Computed values

MnCu$_2$Rb$_2$Te$_4$ (C2/m) by r²SCAN+rVV10 => minimum copper–tellurium bond distance d$_{min}$ 2.53 Å, minimum copper–manganese bond distance d$_{min}$ 2.74 Å, minimum rubidium–tellurium bond distance d$_{min}$ 3.65 Å